DFT results

bare TiN(100), reaction NiCp2 → Ni(C5H5)* + C5H5* (NiCp2 = bis(cyclopentadienyl)nickel) at a full inhibitor layer of butanethiol (bound by BuSH → C4H9S* + ½ H2; 5.6 per nm²), 1.78 nm² cell, gas at 10 Pa; transition-state theory on rev-vdW-DF2//r²SCAN+rVV10 (remark: not checked against measurements; from a constrained structure, not a true saddle; the final products' energy is unknown; the inhibitors move aside, over an unknown barrier; the reference layer relaxed to a lower form; with estimated vibrations); log10(r_net / s⁻¹) per site at 150 °C, competing reactions neglected: -76.7; log10(r_net / s⁻¹) per site at 250 °C, competing reactions neglected: -62.1; log10(r_net / s⁻¹) per site at 350 °C, competing reactions neglected: -52.0
methylated amorphous SiO2 (a model of SiOCH), with 2.8 Si-CH3 and 1.4 OH per nm², reaction [C2H3O2]* + Ru(acac)2(CO)2 → [C2H3O2]Ru(acac)2(CO)* + CO (Ru(acac)2(CO)2 = bis(acetylacetonato)dicarbonylruthenium) at a full inhibitor layer of acetic acid (bound by AcOH + OH* → C2H3O2* + H2O; 0.7 per nm²), 1.45 nm² cell, gas at 10 Pa; transition-state theory on rev-vdW-DF2//r²SCAN+rVV10 (remark: not checked against measurements; crowded by its periodic images; one patch of a glass that a learned potential made; the slab may have a lower form; with estimated vibrations); log10(r_net / s⁻¹) per site at 150 °C, competing reactions neglected: -28.1; log10(r_net / s⁻¹) per site at 250 °C, competing reactions neglected: -23.4; log10(r_net / s⁻¹) per site at 350 °C, competing reactions neglected: -20.1
a-HfO2 (6.7 OH/nm²), reaction HfCl4 → HfCl3* + Cl* at a full inhibitor layer of 1,2,4-triazole (bound by triazole + OH* → C2H2N3* + H2O; 4.2 per nm²), 1.19 nm² cell, gas at 10 Pa; transition-state theory on optB88-vdW//r²SCAN+rVV10 (remark: not checked against measurements; one patch of a glass that a learned potential made; the product can fall back, so it assumes a further step that takes 1 s; with estimated vibrations); log10(r_net / s⁻¹) per site at 150 °C, competing reactions neglected: -16.7; log10(r_net / s⁻¹) per site at 250 °C, competing reactions neglected: -13.8; log10(r_net / s⁻¹) per site at 350 °C, competing reactions neglected: -13.6
clean W(110) surface, reaction C11H26NSi* + H2O → C11H27NOSi + H* at a full inhibitor layer of (dimethylamino)dimethyl(octyl)silane (bound by SiMe2(nOct)(NMe2) → SiC11H26N* + CH3*; 1.3 per nm²), 1.48 nm² cell, gas at 10 Pa; transition-state theory on optB88-vdW//r²SCAN+rVV10 (remark: r2SCAN+rVV10 missed its lab check on layers' densities and losses; crowded by its periodic images; the adsorbed and transition states count from slightly different forms of the surface; the loss may only thin the layer; the reference surface relaxed to a lower form); log10(r_net / s⁻¹) per site at 150 °C, competing reactions neglected: -11.8; log10(r_net / s⁻¹) per site at 250 °C, competing reactions neglected: -9.3; log10(r_net / s⁻¹) per site at 350 °C, competing reactions neglected: -7.6; log10(r_net / s⁻¹) per site at 450 °C, competing reactions neglected: -6.4
Ru(0001) surface covered by a quarter monolayer of oxygen on hcp sites in a (2×2) pattern, reaction Ru(tmm)(CO)3 → Ru(tmm)(CO)2* + CO* (Ru(tmm)(CO)3 = tricarbonyl(trimethylenemethane)ruthenium) at a full inhibitor layer of (dimethylamino)trimethylsilane (bound by SiMe3(NMe2) → SiC3H9* + C2H6N*; 1.1 per nm²), less one molecule per cell,, 1.76 nm² cell, gas at 10 Pa; transition-state theory on optB88-vdW//r²SCAN+rVV10 (remark: not checked against measurements; the product can fall back, so it assumes a further step that takes 1 s; with estimated vibrations); log10(r_net / s⁻¹) per site at 150 °C, competing reactions neglected: 4.1; log10(r_net / s⁻¹) per site at 250 °C, competing reactions neglected: 3.7; log10(r_net / s⁻¹) per site at 350 °C, competing reactions neglected: 3.3